DFT results

We ran r2SCAN meta-GGA on Ca₂Pt₂In (#71) and found that its average DOS within approximately ±0.2 eV of the Fermi level is 0.429 states/eV per atom, its Hill-averaged shear modulus GH is 34.27 GPa, its aggregate Young's modulus Y (VRH) is 90.36 GPa, its polycrystalline Poisson's ratio ν (Hill average) is 0.318, its polycrystalline longitudinal elastic wave velocity vl is 3.862 km s⁻¹ and its polycrystalline shear wave velocity is 1.994 km s⁻¹.
When Mg3Hg2Zn3S8 (P3m1) is calculated with r2SCAN meta-GGA, the atomic volume is 22.2 Å³ per atom.
We ran r2SCAN meta-GGA on ferberite (FeWO4) (P2/c) and found that its minimum first-shell coordination distance d_min of O is 1.816 Å and its longest O bond length in the first coordination shell is 2.119 Å.
When TaS₂ (tantalum disulphide) (#166) is calculated with BEEF-vdW, the average DOS within approximately ±0.2 eV of the Fermi level is 0.532 states/eV per atom.
We ran MACE-MPA-0 (machine-learned potential) on Lu₂ZnGe₂ (#71) and found that its formation energy per atom is -0.62 eV/atom.
When NaScSSe (#160) is calculated with HSE06 hybrid DFT (remark: doubtful: it includes the strain energy of another functional's geometry), the formation energy per atom is -1.86 eV/atom.
When Ca₂SnSe₄ (#65) is calculated with SevenNet-l3i5 (machine-learned potential), the formation energy per atom is -1.28 eV/atom.
When BaSe (P63/mmc) is calculated with G0W0+BSE, the refractive index n at 589 nm with electron-hole interaction is 2.409. In experiments on BaSe (cubic, Fm-3m), the refractive index is 2.268 (at 589 nm, 298 K).
We ran r2SCAN meta-GGA on Pb₇SSe₄Te₂ (#166) ([112̄0] axis strained uniaxially by +1.6%) (remark: doubtful) and found that its conduction-band effective mass is 0.15 m_0.
We ran HSE06 hybrid DFT on MnHgBr2 (C2/m) and found that its net magnetization is 0.00 μB per atom.
We ran PBEsol+D3 on Au₃AsS₄ (#31) and found that its theoretical electronic band gap is 0.23 eV.
When YCu₂GeP (#107) is calculated with DFT-LDA (remark: doubtful: it includes the strain energy of another functional's geometry), the formation energy per atom is -0.62 eV/atom.
When W2Mo2Se3Te5 (Cm) (at 8 GPa) is calculated with r2SCAN meta-GGA, the theoretical electronic band gap is 0.53 eV.
When Hf₄SnSe₅Te₅ (#156) is calculated with HSE06 hybrid DFT, the theoretical electronic band gap is 0.00 eV.
When Pb2SiGe2 (R3m) is calculated with optB88-vdW, the average DOS within approximately ±0.2 eV of the Fermi level is 0.293 states/eV per atom.
When Ge₂Se₃ (#148) is calculated with HSE06 hybrid DFT, the theoretical electronic band gap is 0.00 eV. Experimentally, Ge2Se3 (amorphous) has an optical gap of 1.8 eV.